- Ba2AuAs [R3m]: DFT-r2SCAN me* 0.42 m₀
- rhombohedral ordered CdS0.25Se0.75 [R3m], +2% biaxial strain in the (0001) plane, other dimensions held: DFT-HSE06 (remark: without LO-TO splitting) highest phonon wavenumber at q = 0 (without LO–TO splitting) 263 cm-1
- tetragonal SrAgF4 [I4/mcm], on the lattice of CaAgF4: PET-MAD-S 1.6 (machine-learned potential) lowest ω_opt(Γ) (< 0 if imaginary) 88.03 cm-1
- tetragonal ordered In0.5Al0.25Ga0.25Se [I-42m]: DFT-r2SCAN (remark: without LO-TO splitting) highest phonon wavenumber at q = 0 (without LO–TO splitting) 374 cm-1
- triclinic NaAgHgGeSSe3 [P1], +1% biaxial strain in the (010) plane: DFT-r2SCAN (remark: without LO-TO splitting) highest phonon wavenumber at q = 0 (without LO–TO splitting) 362 cm-1
- Mg2Hf2GeO8 [C2]: DFT-PBEsol (remark: doubtful) me* 0.55 m₀
- MoWGe2Si2 [C2/m]: DFT-PBEsol heat of formation -0.30 eV atom⁻¹
- fluorite-type platinum dialuminide [Fm-3m]: DFT (LDA) electronic DOS in a window of about ±0.2 eV centered on the Fermi energy 0.392 states/eV per atom, average electron speed at the Fermi level 9.945 10⁵ m/s
- tetragonal ordered MgMnSi0.75Ge0.25 [I4mm], +1.5% uniaxial strain along [110], other dimensions held: DFT-r2SCAN (remark: not the ground state; doubtful: the cells may be in different spin or electronic states, so their differences needn't come from the stated change) mean nearest-neighbor separation 2.549 Å, shortest Mg nearest-neighbour distance 2.716 Å, maximum distance from Mg to its first-shell neighbors 2.947 Å
- tetragonal ordered AlP0.25As0.5Sb0.25 [P-42m], +2.4% uniaxial strain along [110]: DFT-PBEsol V/N 24.0 Å^3/atom
- cubic MgZrIrAl [F-43m]: DFT-r2SCAN me* 1.25 m₀
- monoclinic V2CAsP [P2/m]: rVV10 electronic DOS in a window of about ±0.4 eV centered on the Fermi energy 0.515 states/eV per atom, highest Γ-point phonon frequency of the simulation cell 631.8 cm-1